{"formula": "MoOCl4 adsorbed on the Si-terminated (112) surface of tetragonal MoSi2 precovered with Si at 16.9 nm⁻²", "case": "supercell area of 1.24 nm²", "xc": "r²SCAN+rVV10//rev-vdW-DF2", "remark": "the same calculation in rev-vdW-DF2 missed its lab check on clean surfaces; the surface itself rearranges; the layer rearranges into a lower form than its reference; the layer has a lower arrangement that the search missed", "energy of adsorption (negative = exothermic) [eV]": -3.41}
{"formula": "SiH3Cl adsorbed on Ni/Si-terminated NiSi(111) precovered with 1.9 Me-amd per nm²", "case": "1.54 nm² cell, Me-amd: N,N'-dimethylacetamidinate", "xc": "RPBE//rev-vdW-DF2", "remark": "the same calculation in rev-vdW-DF2 missed its lab check on clean surfaces; an adsorbed state may be short-lived; the search may have missed a lower arrangement of the layer", "energy of adsorption (negative = exothermic) [eV]": -0.03}
{"formula": "RuO4 adsorbed on Ru(10-15) precovered with 8.9 NH per nm²", "case": "1.35 nm² cell", "xc": "r²SCAN+rVV10//rev-vdW-DF2", "remark": "the same calculation in rev-vdW-DF2 missed its lab check on clean surfaces; the layer rearranges into a higher form than its reference, and a lower one may exist", "energy of adsorption (negative = exothermic) [eV]": -5.18}
{"formula": "IrCl(CO)3 on CH3-precovered Ir(111) (5.8 CH3/nm²)", "case": "supercell area of 1.03 nm²", "xc": "r²SCAN+rVV10//rev-vdW-DF2", "remark": "the same calculation in rev-vdW-DF2 missed its lab check on clean surfaces; an adsorbed state may be short-lived", "energy of adsorption (negative = exothermic) [eV]": -2.93}
{"formula": "clean monoclinic ZrO2(001) substrate after WF6 adsorption", "case": "0.93 intact molecules per nm²", "xc": "r²SCAN+rVV10", "remark": "not checked against measurements; the surface is metastable, as it has a lower form; at best metastable, as a reacted form is lower in r2SCAN+rVV10; a bond of the surface opens", "adsorption energy, defined as E(adsorbate/surface) − E(surface) − E(free adsorbate) [eV]": -3.56}
{"formula": "Ta(NtBu)(NEt2)3 adsorbed on hydroxylated β-Ga2O3(010), with 5.8 terminal OH and 5.8 bridging OH per nm²", "case": "0.49 intact molecules per nm²", "xc": "ωB97M-V//r²SCAN+rVV10", "remark": "not checked against measurements; at best metastable, as a reacted form is lower in r2SCAN+rVV10", "adsorption energy, defined as E(adsorbate/surface) − E(surface) − E(free adsorbate) [eV]": -1.47}
{"formula": "atomic I adsorbed on Si-terminated NiSi2(111) precovered with 6.1 I per nm²", "case": "supercell area of 1.15 nm²", "xc": "optB88-vdW//rev-vdW-DF2", "remark": "the same calculation in rev-vdW-DF2 missed its lab check on clean surfaces", "energy of adsorption (negative = exothermic) [eV]": -1.96, "E_ads − E_ads(clean surface), positive if weaker [eV]": 0.57}
{"formula": "MoOBr2/Si-terminated Mo3Si(110) with an O precoverage of 11.8 nm⁻²", "case": "supercell area of 1.35 nm²", "xc": "r²SCAN+rVV10//rev-vdW-DF2", "remark": "the same calculation in rev-vdW-DF2 missed its lab check on clean surfaces; the surface itself rearranges; the layer rearranges into a higher form than its reference, and a lower one may exist; the layer has a lower arrangement that the search missed", "energy of adsorption (negative = exothermic) [eV]": -2.82, "E_ads − E_ads(clean surface), positive if weaker [eV]": 1.30}
{"formula": "WF6 adsorbed on bare tetragonal SrTiO3(001), TiO2-ended", "case": "coverage 0.83 per nm², intact", "xc": "RPBE-D3//r²SCAN+rVV10", "remark": "not checked against measurements; the real surface's reconstruction is left out; at best metastable, as a reacted form is lower in r2SCAN+rVV10", "adsorption energy, defined as E(adsorbate/surface) − E(surface) − E(free adsorbate) [eV]": -1.64}
{"formula": "CO on a 2×2 InP(100) surface terminated in P dimers, one H per dimer", "case": "0.72 intact molecules per nm²", "xc": "ωB97M-V//r²SCAN+rVV10", "remark": "not checked against measurements; at best metastable, as a reacted form is lower in r2SCAN+rVV10; a bond of the surface opens", "adsorption energy, defined as E(adsorbate/surface) − E(surface) − E(free adsorbate) [eV]": 0.16}
{"formula": "HfCp(NMe2)3 adsorbed on bare CoSi2(111), ending in a Si-Co-Si trilayer", "case": "0.91 intact molecules per nm²", "xc": "r²SCAN+rVV10", "remark": "not checked against measurements; partly dissociated, with a bond stretched by over 18%", "adsorption energy, defined as E(adsorbate/surface) − E(surface) − E(free adsorbate) [eV]": -2.66}
{"formula": "CoCp(CO)2 adsorbed on bare In0.5Ga0.5As(110)", "case": "0.69 intact molecules per nm²", "xc": "RPBE-D3//r²SCAN+rVV10", "remark": "the same calculation in r2SCAN+rVV10 missed its lab check; the alloy is an ordered stand-in", "adsorption energy, defined as E(adsorbate/surface) − E(surface) − E(free adsorbate) [eV]": -0.75}